Computed values

| formula | system | method | remark | chemical shift ΔEb of the C 1s photoelectron line, taking C attached to H and 2 other C in gaseous acetylacetone as zero [eV] |
|---|---|---|---|---|
| dehydrated a-SiO2 (strained, exposed Si sites, 1.4 free OH nm⁻²) | C atom (in C5H7O2; bonded to H and 2 C) of reacted acetylacetone (enol) (split into C5H7O2 (on Si) and H (on O)), coverage 0.69 per nm² | PBEsol ΔSCF on r2SCAN+rVV10 geometries | not checked against measurements; one small patch, and a learned potential made the glass; the surface is metastable, as it has a lower form; other products may be lower | 0.73 |